First-principles data

Crystal & Symmetry & Case & Method & Remark & Result \\
\hline
MgV3O4 & C2/m & - & r2SCAN & - & bulk modulus B0 185 GPa \\
Ti6O(10-10)/GaF3(01-12) Schottky contact & - & - & r2SCAN+rVV10 with HSE06 band edges & this method failed a lab check: a barrier's change between two metals on one substrate & n-type Schottky barrier height 0.688 eV; p-type Schottky barrier height 7.07 eV \\
SnS2(0001) covered by SrF2(111), fit 2 & - & - & r2SCAN+rVV10 & - & work of interfacial separation 0.224 J/m^2; shortest interatomic distance across the interface 2.94 angstrom; interface dipole -0.0533 eV \\
In0.125Ga0.875As0.1875Sb0.8125/In0.25Al0.375Ga0.375As0.25Sb0.75 interface, (001) orientation, at the in-plane lattice constant of GaSb & - & - & HSE06 + SOC & - & conduction-band offset (In0.25Al0.375Ga0.375As0.25Sb0.75 minus In0.125Ga0.875As0.1875Sb0.8125) 0.263 eV; valence-band offset (In0.125Ga0.875As0.1875Sb0.8125 minus In0.25Al0.375Ga0.375As0.25Sb0.75) 0.193 eV; theoretical Eg(In0.125Ga0.875As0.1875Sb0.8125) 0.355 eV; theoretical Eg(In0.25Al0.375Ga0.375As0.25Sb0.75) 0.811 eV \\
cubic ZnS(110) covered by Mo3Si(110) & - & - & r2SCAN+rVV10 & - & shortest interatomic distance across the interface 2.36 angstrom; interface dipole -0.574 eV \\
hexagonal Y3CoNi2Al3(11-20) & P-62m & no spin & r2SCAN & - & γ_surf 1.47 J/m^2 \\
ZnSe(100) covered by Cu3Sn(001) & - & - & r2SCAN+rVV10 & - & shortest interatomic distance across the interface 2.43 angstrom; interface dipole -0.242 eV \\
MgNb2O6(010) covered by TiS3(001) & - & - & r2SCAN+rVV10 & - & work of interfacial separation 0.315 J/m^2; shortest interatomic distance across the interface 3.00 angstrom; interface dipole -0.503 eV \\
trigonal Zn2Cr7SbSe2S6 & P-31m & - & r2SCAN & - & cell volume per atom 17.6 Å^3/atom \\
RbHgF3(100) covered by TiC(100) & - & - & r2SCAN+rVV10 & - & shortest interatomic distance across the interface 2.17 angstrom; interface dipole 0.465 eV \\
CuInSe2(110) covered by CaS(100) & - & - & r2SCAN+rVV10 & - & work of interfacial separation 0.569 J/m^2; shortest interatomic distance across the interface 2.33 angstrom; interface dipole -1.45 eV \\
rhombohedral Cd2In3Sn3O12 & R3 & - & r2SCAN & - & E_f -1.68 eV per atom \\
In0.25Al0.75As0.375P0.625/ZnSe on GaAs(110) & - & - & HSE06 + SOC & - & valence-band offset (In0.25Al0.75As0.375P0.625 minus ZnSe) 0.403 eV; theoretical Eg(In0.25Al0.75As0.375P0.625) 2.01 eV; theoretical Eg(ZnSe) 2.32 eV \\
Ca2PI(10-14) covered by KCl(100) & - & - & r2SCAN+rVV10 & - & work of interfacial separation 0.578 J/m^2; shortest interatomic distance across the interface 2.88 angstrom; interface dipole -1.53 eV \\
tetragonal Cd3GeO5(201) & P4/nmm & - & r2SCAN & - & γ_surf 0.93 J/m^2 \\
FeNi3(100)/SrO(100) Schottky contact & - & - & r2SCAN+rVV10 with HSE06 band edges & this method failed a lab check: a barrier's change between two metals on one substrate & n-type Schottky barrier height 0.964 eV; p-type Schottky barrier height 3.81 eV \\
F-43m ZnS(110) on Ibam SiS2(010) & - & - & r2SCAN+rVV10 with HSE06 band edges & - & valence-band offset (ZnS minus SiS2) 0.175 eV; conduction-band offset (ZnS minus SiS2) -0.297 eV \\
ZnSe/In0.0625Al0.9375P interface, (110) orientation, at the in-plane lattice constant of GaAs0.34P0.66 & - & - & HSE06 + SOC & - & valence-band offset (ZnSe minus In0.0625Al0.9375P) 0.133 eV; theoretical Eg(ZnSe) 2.33 eV; theoretical Eg(In0.0625Al0.9375P) 2.23 eV \\
Ru(10-11)/MnF2(100) Schottky contact & - & - & r2SCAN+rVV10 with HSE06 band edges & this method failed a lab check: a barrier's change between two metals on one substrate & n-type Schottky barrier height 3.03 eV; p-type Schottky barrier height 1.79 eV \\
hexagonal Zr2Te & P-62m & - & r2SCAN & - & cell volume per atom 22.6 Å^3/atom \\
Ti(0001)/tetragonal HfO2(001) Schottky contact & - & - & r2SCAN+rVV10 with HSE06 band edges & this method failed a lab check: a barrier's change between two metals on one substrate & n-type Schottky barrier height 1.06 eV; p-type Schottky barrier height 5.25 eV \\
Ti2GaC(0001)/InF3(0001) Schottky contact & - & - & r2SCAN+rVV10 with HSE06 band edges & this method failed a lab check: a barrier's change between two metals on one substrate & n-type Schottky barrier height 1.03 eV; p-type Schottky barrier height 5.40 eV \\
cubic ZnS(110) covered by ZrSi2(021) & - & - & r2SCAN+rVV10 & - & shortest interatomic distance across the interface 2.20 angstrom; interface dipole 0.659 eV \\
Fm-3m YB12(100) on Fd-3m C(110), fit 2 & - & - & r2SCAN+rVV10 & - & shortest interatomic distance across the interface 1.61 angstrom; interface dipole -0.783 eV \\